Simulation summary

crystal; space group; case; functional; remark; result
hexagonal gallium(III) nitride; -; defect pair of a germanium dopant on a gallium site and interstitial nitrogen, lowest-energy configuration for each charge state; DD-r2SCAN; "the pair may not be bound; not checked against measurements"; "(+/2+) defect level above the top of the valence band 1.39 eV; pressure coefficient of the (+2/+1) transition level relative to the valence band maximum -10 meV/GPa; pressure coefficient of the (+2/+1) transition level relative to the conduction band, as depth below the CBM 48 meV/GPa"
the reaction Mo(C6H6)(CO)3* → Mo(C6H6)(CO)2* + CO* on Mo(110) precovered with 11.4 H per nm²; -; 1.75 nm² cell; RPBE//rev-vdW-DF2; "the barrier may be too high, as the path starts above the reactants' lowest state; only an estimate, as no saddle converged"; "activation energy from the adsorbed reactant 0.87 eV; ETS relative to the gas-phase reactant -0.89 eV; difference in gas-referenced transition-state energy between the covered and clean surfaces (covered − clean) 1.24 eV"
wz-Al₀.₇₅Sc₀.₂₅N with Si and compensating vacancies on 6.25% and 2.08% of the cation lattice sites, respectively; -; (0001) film, in-plane biaxial strain -1%, a single quasi-random Al₃₂Sc₁₂Si₃N₄₈ configuration, best (lowest) unconstrained path found for reversing P in 48 f.u.; r2SCAN+rVV10; not checked against measurements; ferroelectric switching energy barrier 72.0 meV per formula unit
reaction [Mn(C₆H₅N₃)(H₂O)₅]²⁺ ⇌ [Mn(C₆H₄N₃)(H₂O)₅]⁺ + H⁺ in aqueous solution; -; ligand, in any protonation state: benzotriazole; LC-ωPBE-D3(BJ)/SMD//B3LYP-D4 with no outer waters and a literature proton hydration energy; "the same calculation in ωB97M-V/SMD missed its lab check; the method's mean absolute error on like measurements is 4.1 log units; a structure keeps a stray imaginary mode"; acidity constant pK_a at 25 °C 8.1
the reaction SiH2I2* → SiHI2* + H* on Co/Si-terminated CoSi(100) precovered with 8.5 Cl per nm²; -; 1.17 nm² cell; optB88-vdW//rev-vdW-DF2; "the same calculation in rev-vdW-DF2 missed its lab check on clean surfaces' barriers; the surface itself rearranges; the layer rearranges into a higher form than its reference, and a lower one may exist"; activation barrier for the back reaction starting from separately adsorbed products 0.57 eV
interstitial H in amorphous In-Ti oxide (In:Ti = 5:1); -; Fermi level at the conduction band minimum, against ½H2; HISS; "a learned potential made the glass; not checked against measurements; single trapped electrons weren't searched, and may be lower in hybrids"; "sample-to-sample standard deviation of the lowest-energy-site formation energy, charge state +1 0.27 eV; standard deviation across samples of the formation energy at the most stable site in charge state -1 (hydride only for charge -1) 0.19 eV"
reaction Ru(EtCp)2* + O* → Ru(EtCp)* + cyclo[C(CH2CH3)CHCH(O)CHCH]* on Ru(10-11); -; -; r2SCAN+rVV10//rev-vdW-DF2; this method puts whole depositions too far uphill; ΔE_rxn (species adsorbed separately) -1.88 eV
(-111) surface of hydroxylated monoclinic ZrO₂, 4.5 bridging OH groups per nm², following adsorption of 3.0 HCl per nm²; -; removal of one surface atom as H2O(g), periodic surface cell, 1.33 nm² in area; r2SCAN+rVV10; "not checked against measurements; a rebuilt layer, which a real surface needn't reach; an upper bound"; minimum removal energy over the sites sampled, any ligands coming from the surface 1.31 eV
amorphous In-Zn-O with In:Zn = 1:2; -; "O atom (bonded to 1 In and 3 Zn; 3.40 Å from the defect) at interstitial H (charge -1; as a hydroxyl; nearest metals Zn at 2.2 Å, Zn at 2.5 Å, Zn at 2.6 Å, In at 2.8 Å and In at 2.9 Å)"; r2SCAN meta-GGA; "such values missed their lab check; a learned potential made the glass; it may ionize in a larger cell; metals trap two of the electrons, and in HSE06 such forms are almost never as stable as charge +1"; "nuclear quadrupole coupling constant C_Q of ¹⁷O 1.80 MHz; quadrupolar asymmetry parameter ηQ 0.87"
reaction Si2H6* → 2 SiH3* on Ni/Si-terminated NiSi(111) precovered with 1.9 (Cp) per nm²; -; slab area 1.54 × 10⁻¹⁴ cm² per cell; optB88-vdW//rev-vdW-DF2; "the same calculation in rev-vdW-DF2 missed its lab check on clean surfaces' barriers; only an estimate, as no saddle converged"; "activation energy from the adsorbed reactant 0.66 eV; activation barrier for the back reaction starting from separately adsorbed products 2.17 eV; ETS relative to the gas-phase reactant 0.08 eV"
gas-phase reaction Sn(OAc)2 → Sn(OAc) + OAc; -; -; a collision-limit estimate on r2SCAN-D4//PBE0-D3(BJ); not checked against measurements; "log10(k∞,max/s⁻¹) at 200 °C -22.6; log10(k∞,max/s⁻¹) at 300 °C -15.3; log10(k∞,max/s⁻¹) at 400 °C -10.2"
rutile stannic oxide; -; calcium dopant on a tin site, charge -1, spin 1/2, about Cs symmetry, nucleus: Sn with 6 O at 2.06 to 2.08 Å, 3.58 Å from the atom with the most spin; HSE06 hybrid DFT; -; atomic spin population (Voronoi partitioning) 0.000 electrons
amorphous Ga-Zn-O with Ga:Zn = 5:1; -; O atom (bonded to 3 Ga at 1.87 to 1.94 Å), quenched, defect-free, sample ID 8; r2SCAN with semicore states; "such values missed their lab check; a learned potential made the glass"; nuclear quadrupole coupling constant C_Q of ¹⁷O 7.12 MHz
amorphous In-Zn-O with In:Zn = 2:1; -; Zn atom (bonded to 4 O at 1.89 to 2.10 Å), quenched, defect-free, sample ID 6; LAK on r2SCAN geometries; "such values missed their lab check; a learned potential made the glass"; ⁶⁷Zn NQCC (C_Q) -26.6 MHz
HF(aq) with H₃O⁺(aq) cleaving the Si-Si bond of Si(OH)₂-Si on an edge of a ten-atom silicon cluster capped with H modelling a (100) surface; -; 3 additional explicit water molecules, 1 M preassociated etchant, associative pathway; ωB97M-V/SMD//B3LYP-D4; "this method missed its lab check; the change with temperature is unreliable; a lower path may exist"; "effective activation Gibbs energy at 80 °C (maximum rise above the lowest preceding minimum, reactants included) 91.7 kJ mol⁻¹; log10 k (Eyring, per bond, k in s⁻¹, 80 °C, 1 M preassociated etchant) -0.7"
the aqueous cleavage of the Ga-O bond of [Ga(OH)3-OSi(OH)3]⁻ (a cluster model of a silicate of Ga) by HF with H3O⁺; -; 3 further explicit waters, etchant at 1 mol/L, its parts already together, a path on which the metal first binds the new group; LC-ωPBE-D3(BJ)/SMD//B3LYP-D4; "this method missed its lab check; the metal has fewer neighbors than in many solids, so may react far more easily than its film; the metal may hold too few waters; ωB97M-V's barriers on metals are below measured ones; forms with a further bridge, which can be much lower, were left out"; "effective activation Gibbs energy at 25 °C (maximum rise above the lowest preceding minimum, reactants included) 26.5 kJ mol⁻¹; log10 k (Eyring, per bond, k in s⁻¹, 25 °C, 1 M preassociated etchant) 8.2"
the aqueous cleavage of the Si-C bond of Si(OH)3-CH3 (a cluster model of a low-k organosilicate) by HF; -; no further explicit waters, etchant at 1 mol/L, associative path; ωB97M-V/C-PCM//B3LYP-D4; this method missed its lab check; "ΔG(separated reactants → reactant complex) at 25 °C 2.2 kJ mol⁻¹; ΔG‡(TS1) vs. separated reactants (Si–F formation + H transfer, 25 °C) 102.9 kJ mol⁻¹; ΔG(INT) vs. separated reactants (adduct, 25 °C) 61.8 kJ mol⁻¹; ΔG of TS2 vs. separated reactants (Si–C cleavage + H transfer, 25 °C) 163.4 kJ mol⁻¹; relative free energy of the product complex (PC) at 25 °C, with the sum of the isolated reactants set to zero -113.2 kJ mol⁻¹"
the gas-phase reaction Ru(C2H5)Cp(CO)2 + Si(O)(OSiH3)2 → Ru(OSi(OSiH3)2(CH2CH3))Cp(CO)2; -; "second reactant: a molecular model of a silanone, which is an Si=O; surface modeled: silica"; transition-state theory with Eckart tunneling on ωB97M-V//ωB97X-D3(BJ); "not checked against measurements; overstated, as the saddle lies below the reactants"; "high-pressure-limit log₁₀(reaction efficiency per collision) at 100 °C -6.5; high-pressure-limit log₁₀(reaction efficiency per collision) at 200 °C -6.6; high-pressure-limit log₁₀(reaction efficiency per collision) at 300 °C -6.7; high-pressure-limit log₁₀(reaction efficiency per collision) at 400 °C -6.7"
SiO₂ on strained Si₀.₇₅Ge₀.₂₅(001), lattice-matched in-plane to Si; -; Si dangling bond (backed by two Si and one Ge, a model of the Pb1 centre) with added SH near the interface, depth in Si₀.₇₅Ge₀.₂₅ = 1.0 Å, relative to interface 1; r2SCAN meta-GGA; "one site in one model; the site was built around H, so may be tight; a lower structure may be missing; the passivant also bonds to other atoms; its depth differs with its charge; not checked against measurements"; "passivation reaction energy (negative if exothermic) exchanging atoms with orthorhombic S8 and H2 molecules (Fermi level at mid-gap of Si0.75Ge0.25) -0.88 eV; passivation energy ΔE_pass with H₂S as precursor and 1/2 H₂ as by-product (negative = exothermic), EF at midgap of Si₀.₇₅Ge₀.₂₅ -0.60 eV"
bare β-Si3N4(0001); -; C atom (bonded to 3 C) of intact adsorbed Pt(MeCp)Me3, coverage 0.67 per nm²; r2SCAN on r2SCAN+rVV10 geometries; "the surface is metastable, as it has a lower form; partly dissociated, with a bond stretched by over 18%; at best metastable, as a reacted form is lower"; "ground-state q_Bader(C) -0.07 e; net Bader charge of the core-ionized carbon atom, core-hole charge included -1.21 e; change in adsorbate Bader electron population from the ground state to the core-hole state (overestimates electron transfer) 0.20"
amorphous multicomponent oxide with In, Ga and Zn cations in a mole ratio of 1:4:1; -; O atom (bonded to 3 Ga at 1.85 to 1.88 Å), quenched, defect-free, sample ID 4; r2SCAN with semicore states; "such values missed their lab check; a learned potential made the glass"; nuclear quadrupole coupling constant C_Q of ¹⁷O 5.82 MHz
the reaction Ru(C6H6)* → Ru(cyclo[CCHCHCHCHCH])* + H* on Al/Ru-terminated RuAl(110); -; -; optB88-vdW//rev-vdW-DF2; the same calculation in rev-vdW-DF2 missed its lab check; activation energy from the adsorbed reactant 1.02 eV
the reaction HfCp(NH)Cl2* → HfCp(NH)Cl* + Cl* on Hf/N-terminated HfN(100); -; -; RPBE//rev-vdW-DF2; this method puts whole depositions too far uphill; ΔE_rxn (species adsorbed separately) -0.46 eV
amorphous Si2N2O with 1.7 NH2, 3.4 OH and 3.4 NH per nm²; -; "etch step (*O)SiF3 + HF(g) + HF(g) → *OH + HF(g) + SiF4(g) (HF breaking the last Si-O back bond, with a second HF as the proton's relay; once the site has reacted with 2 HF; the site also has a dative bond to *NH2), at the Si that starts bonded to F at 1.64, F at 1.64, F at 1.67, N at 1.75 and O at 1.77 Å, whose 1.77 Å bond breaks, 1.18 nm² cell"; HSE06-D3(BJ)//r2SCAN+rVV10; "r2SCAN+rVV10 missed its lab check on barriers; a higher saddle may lie on the way; its edge-sharing tetrahedra may be unusually reactive; one patch of a glass that a learned potential made; one site of one small amorphous model; the by-product is still bonded; the reference surface relaxed to a lower form; the relay never takes the proton; the surface is metastable, as it has a lower form"; reverse activation barrier with respect to the adsorbed final state 1.53 eV
reaction between surface-bound Ta(CH₃O)₂(NH₂) and one hydrogen adatom to give Ta(CH₃O)(NH₂) and CH₃OH, both adsorbed, on the N-terminated (10-11) face of epsilon-phase TaN; -; -; harmonic transition-state theory on rev-vdW-DF2; "this method missed its lab check on barriers; probably too high; only an estimate, as no saddle converged"; "log10 of the forward reaction rate per site in s⁻¹ at unit coverages and 200 °C -1.7; log10 of the forward reaction rate per site in s⁻¹ at unit coverages and 300 °C 1.3; log10 of the forward reaction rate per site in s⁻¹ at unit coverages and 400 °C 3.4; log10 of the backward rate constant in site⁻¹ s⁻¹ at 300 °C and unit coverages 13.1"
gaseous IrOBr2; -; name: dibromooxoiridium; G0W0@ωB97X-D3(BJ)//ωB97X-D3(BJ); not checked against measurements; "EB of occupied level 1 (numbered from the HOMO, degenerate levels grouped) 9.5 eV; EB of occupied level 2 (numbered from the HOMO, degenerate levels grouped) 9.6 eV; EB of occupied level 3 (numbered from the HOMO, degenerate levels grouped) 9.8 eV; EB of occupied level 4 (numbered from the HOMO, degenerate levels grouped) 10.0 eV; EB of occupied level 5 (numbered from the HOMO, degenerate levels grouped) 10.4 eV; EB of occupied level 6 (numbered from the HOMO, degenerate levels grouped) 11.3 eV"
MoSi₂ (molybdenum disilicide); I4/mmm; iron diffusing by the vacancy mechanism, substitutional on the Mo site, paired with V_Mo; optB86b-vdW on r2SCAN geometries; "not checked against measurements; an upper bound; activation energies built on it missed their lab check"; "in-plane migration barrier, (001) plane 5.76 eV; upper limit on the migration energy for diffusion in all three dimensions 6.78 eV; highest transition-state energy among the impurity hops, referenced to the ground-state impurity–vacancy complex 4.04 eV"
H-terminated Ge(111) with one H per top-layer Ge atom; -; etch step (*Ge)SiF3 + F(g) → *Ge• + SiF4(g) (F• breaking the last Si-Ge back bond, from the Si side), periodic surface cell, 1.25 nm² in area; r2SCAN+rVV10; "not checked against measurements; its electronic state is in doubt"; "E_rxn, isolated reactants to isolated products -3.92 eV; energy of the adsorbed product state with respect to the separated reactants -4.12 eV; desorption energy (E_des) of the gas-phase product 0.20 eV"
initially bare amorphous HfO2, then modified (added HBr: 7.5 per nm²); -; recoil ejection of HfBr3 from the surface, kick along the outward normal to the group HfBr3 as a whole, which has 2 Hf-Br and 1 Hf-O bonds to the surface and whose Hf lies 1.29 Å below the highest atom, 1.19 nm² cell at 0 K, one trajectory after a recoil of 3.584 eV, the departing fragment being the kicked atoms with any ligands that hung on them, less any that have broken away; r2SCAN molecular dynamics; "may be off, as the trajectory didn't conserve energy well; a learned potential made the glass"; "normal kinetic energy of the departing fragment at 41.8 fs 2.67 eV; normal kinetic energy of the departing fragment at 91.3 fs 1.81 eV; normal kinetic energy of the departing fragment at 154.3 fs 1.10 eV; normal kinetic energy of the departing fragment at 235.3 fs 0.63 eV; normal kinetic energy of the departing fragment at 329.8 fs 0.54 eV; normal kinetic energy of the departing fragment at 424.3 fs 0.54 eV"
beta-gallia; -; defect pair of a hydrogen interstitial and interstitial oxygen, net spin moment: 1 μB for charge 0, 0 μB for charge -1, metastable defect configuration for charge -1; DD-r2SCAN; "one charge is never the lowest (negative U); the host also self-traps holes; such barriers missed their lab check, and real ones can be far lower"; non-radiative hole-capture barrier by Marcus theory, starting from charge state -1 0.17 eV
(101)-oriented α-cristobalite SiO₂ with a single-silanol surface concentration of 4.9 × 10¹⁴ cm⁻²; -; "C atom (in a molecule with no bond to the surface; bonded to 3 H and N; one of 8 alike) of intact adsorbed Mo(NMe2)4, areal coverage of 0.61 per square nanometer"; HSE06 ΔSCF on r2SCAN+rVV10 geometries; not checked against measurements; C 1s ΔEB vs. gas-phase Mo(NMe2)4 C bonded to 3 H and N 0.08 eV
reaction 1/2 [RhCl(CO)2]2(g) → Rh(s) + 1/2 Cl2(g) + 2 CO(g); -; -; optB88-vdW//rev-vdW-DF2; this method missed its lab check, putting depositions too far uphill; reaction free energy ΔG(T = 400 °C, pi = 1 bar for each gas) 0.54 eV